DFT results

Al$_2$Ni$_4$Sr$_2$NaSi$_2$ (space group #123) by DFT (r2SCAN) -> mass per unit volume 4.07 g/cc, ΔE vs. competing phases 33 meV per atom, E$_{coh}$ 4.13 eV/atom, density of states at the Fermi level 0.60 per eV per atom